Mo3B4 (Immm) by optPBE-vdW -> calculated band gap 0.00 eV